Compound & Symmetry & Theory & Remark & Magnetic moment [μB/atom] \\
\hline
ordered Hg0.75Zn0.25Se & P-43m & HSEsol & - & 0.00 \\
Rh2ErB2C & I4/mmm & r2SCAN & 4f moments left out & 0.00 \\